[Ru(C₄H₃O₄)(OH)(H₂O)₄]+ in aqueous media, octahedral, doublet, ligand bound by 1 carboxyl O, protonated at carboxyl O; ligand, in any protonation state: maleate; B3LYP-D4/C-PCM with no outer waters; largest harmonic vibrational wave number ν̃: 3790 1/cm
aqueous [Cu(C4H4O6)(H2O)2]⁻, roughly seesaw, singlet, ligand bound by 2 alcohol OH, protonated at coordinated alcohol O ×2; ligand, in any protonation state: L-tartrate; B3LYP-D4/C-PCM with no outer waters; largest harmonic vibrational wave number ν̃: 3802 1/cm
[Co(NH₃)(H₂O)₅]2+ in water, octahedrally coordinated, quartet spin state; B3LYP-D4/C-PCM with no outer waters; largest harmonic vibrational wave number ν̃: 3829 1/cm
[Ru(C₆H₈N₃O₂)(H₂O)₃]2+ in water, octahedral, doublet, ligand bound by 1 amine N, 1 carboxyl O and 1 ring N, protonated at ring N; ligand, in any protonation state: L-histidinate; B3LYP-D4/C-PCM with no outer waters; largest harmonic vibrational wave number ν̃: 3800 1/cm
[Nb(SO₄)(OH)₃(H₂O)₂] dissolved in water, distorted octahedral, singlet, ligand bound by 1 sulfuryl O; ligand, in any protonation state: sulfate; B3LYP-D4/C-PCM with no outer waters; largest harmonic vibrational wave number ν̃: 3790 1/cm
[VO(OH)₃(H₂O)]- in aqueous media, distorted trigonal bipyramidal, doublet; B3LYP-D4/C-PCM with no outer waters; largest harmonic vibrational wave number ν̃: 3820 1/cm
[Ag(S₂O₃)(H₂O)]- in aqueous media, linear, singlet, ligand bound by 1 S; ligand, in any protonation state: thiosulfate; B3LYP-D4/C-PCM with no outer waters; largest harmonic vibrational wave number ν̃: 3817 1/cm
aqueous [TaCl2(OH)4]⁻, octahedral, singlet; B3LYP-D4/C-PCM with no outer waters; largest harmonic vibrational wave number ν̃: 3835 1/cm
[CoF₂(H₂O)₄] dissolved in water, octahedrally coordinated, quartet spin state; B3LYP-D4/C-PCM with no outer waters; largest harmonic vibrational wave number ν̃: 3834 1/cm
[MoO(OH)₃(H₂O)] dissolved in water, distorted trigonal bipyramidal, doublet; B3LYP-D4/C-PCM with no outer waters; largest harmonic vibrational wave number ν̃: 3795 1/cm
[Ba(C₆H₄O₂)(H₂O)₈] dissolved in water, distorted bicapped square antiprismatic, singlet, ligand bound by 2 phenolic O; ligand, in any protonation state: catecholate; B3LYP-D4/C-PCM with no outer waters; largest harmonic vibrational wave number ν̃: 3848 1/cm
[Co(CHN₄)(H₂O)₅]+ in aqueous media, octahedral, quartet, ligand bound by 1 ring N; ligand, in any protonation state: tetrazolate; B3LYP-D4/C-PCM with no outer waters; largest harmonic vibrational wave number ν̃: 3827 1/cm
aqueous [AlCl(H2O)5]²⁺, octahedral, singlet; B3LYP-D4/C-PCM with no outer waters; largest harmonic vibrational wave number ν̃: 3813 1/cm
[TiO(C₂H₆O₇P₂)(H₂O)₃] dissolved in water, distorted octahedral, singlet, ligand bound by 2 phosphoryl O, protonated at alcohol O and phosphoryl O ×2; ligand, in any protonation state: 1-hydroxyethane-1,1-diphosphonate; B3LYP-D4/C-PCM with no outer waters; largest harmonic vibrational wave number ν̃: 3820 1/cm
[Mo(OH)₄(H₂O)₂] dissolved in water, distorted octahedral, triplet; B3LYP-D4/C-PCM with no outer waters; largest harmonic vibrational wave number ν̃: 3830 1/cm
molecule of C₅H₉NO₂ in an aqueous environment, singlet, protonated at amine N; ligand, in any protonation state: L-prolinate; B3LYP-D4/C-PCM with no outer waters; largest harmonic vibrational wave number ν̃: 3494 1/cm
aqueous [Ta(C2H4NO2)(OH)4], distorted octahedral, singlet, ligand bound by 1 O on N and 1 carbonyl O, protonated at amide N; ligand, in any protonation state: acetohydroxamate; B3LYP-D4/C-PCM with no outer waters; largest harmonic vibrational wave number ν̃: 3832 1/cm
[Co(OH)₃(H₂O)₃] dissolved in water, geometry: octahedral, multiplicity: 1; B3LYP-D4/C-PCM with no outer waters; largest harmonic vibrational wave number ν̃: 3798 1/cm
[WO₂F₃(H₂O)]- in aqueous media, distorted octahedral, S = 0; B3LYP-D4/C-PCM with no outer waters; largest harmonic vibrational wave number ν̃: 3828 1/cm
[Fe(C₇H₃NO₄)(H₂O)₃]+ in aqueous media, distorted octahedral, sextet, ligand bound by 2 carboxyl O and 1 ring N; ligand, in any protonation state: dipicolinate; B3LYP-D4/C-PCM with no outer waters; largest harmonic vibrational wave number ν̃: 3810 1/cm
aqueous [VOF2(OH)(H2O)]⁻, distorted trigonal bipyramidal, doublet; B3LYP-D4/C-PCM with no outer waters; largest harmonic vibrational wave number ν̃: 3817 1/cm
aqueous [SbCl2(OH)(H2O)], seesaw, singlet; B3LYP-D4/C-PCM with no outer waters; largest harmonic vibrational wave number ν̃: 3814 1/cm
[Pt(NH₂OH)(H₂O)₃]2+ in water, square planar, singlet, ligand bound by 1 amine N, protonated at O on N; ligand, in any protonation state: hydroxylamine; B3LYP-D4/C-PCM with no outer waters; largest harmonic vibrational wave number ν̃: 3767 1/cm
aqueous [MoO2(C2H2O3)(OH)(H2O)]⁻, distorted octahedral, singlet, ligand bound by 1 alcohol O and 1 carboxyl O; ligand, in any protonation state: glycolate; B3LYP-D4/C-PCM with no outer waters; largest harmonic vibrational wave number ν̃: 3836 1/cm
[Sr(HPO₄)(H₂O)₇] dissolved in water, square antiprismatic, singlet, ligand bound by 1 phosphoryl O, protonated at phosphoryl O; ligand, in any protonation state: phosphate; B3LYP-D4/C-PCM with no outer waters; largest harmonic vibrational wave number ν̃: 3849 1/cm
aqueous [Pt(CH3N5)(OH)(H2O)2]⁺, square planar, singlet, ligand bound by 1 ring N, protonated at ring N; ligand, in any protonation state: 5-aminotetrazolate; B3LYP-D4/C-PCM with no outer waters; largest harmonic vibrational wave number ν̃: 3761 1/cm
aqueous [Cu(C3H4N2)2]⁺, linear, singlet, ligand bound by 2 ring N, protonated at ring N ×2; ligand, in any protonation state: imidazole; B3LYP-D4/C-PCM with no outer waters; largest harmonic vibrational wave number ν̃: 3597 1/cm
aqueous-phase [CeCl(H₂O)₇]3+, SAPR-8, S = 0; B3LYP-D4/C-PCM with no outer waters; largest harmonic vibrational wave number ν̃: 3812 1/cm
[Au(C₆H₅N₃)(H₂O)]+ in aqueous media, linear, singlet, ligand bound by 1 ring N, protonated at ring N; ligand, in any protonation state: benzotriazole; B3LYP-D4/C-PCM with no outer waters; largest harmonic vibrational wave number ν̃: 3776 1/cm
aqueous [Pb(NH3)6]²⁺, distorted pentagonal pyramidal, singlet; B3LYP-D4/C-PCM with no outer waters; largest harmonic vibrational wave number ν̃: 3584 1/cm
aqueous [Bi(C3H4N2)(H2O)7]³⁺, dodecahedral, singlet, ligand bound by 1 ring N, protonated at ring N; ligand, in any protonation state: pyrazole; B3LYP-D4/C-PCM with no outer waters; largest harmonic vibrational wave number ν̃: 3826 1/cm
[Hf(SO₄)₂(H₂O)₄] dissolved in water, dodecahedral, singlet, ligand bound by 4 sulfuryl O; ligand, in any protonation state: sulfate; B3LYP-D4/C-PCM with no outer waters; largest harmonic vibrational wave number ν̃: 3817 1/cm